an extra Ag atom in amorphous W64B20N16, relaxed from the largest voids, mean over sites by r²SCAN (remark: this method missed its lab check; a learned potential made the glass; the glass settled further at some sites; other atoms move most in some hops; single hops understate the barrier to diffusion) → energy barrier of the most facile single hop 2.34 eV, insertion energy at the transition state of the easiest hop, with respect to bulk Ag 4.39 eV
interstitially incorporated La in amorphous Ta50N32O18, relaxed from the largest voids, mean over sites by PBEsol on r2SCAN geometries (remark: the same calculation in r2SCAN missed its lab check; a learned potential made the glass; some hops end in hardly any well; the glass settled further at some sites; other atoms move most in some hops; single hops understate the barrier to diffusion) → energy barrier of the most facile single hop 2.75 eV, insertion energy at the transition state of the easiest hop, with respect to bulk La 0.15 eV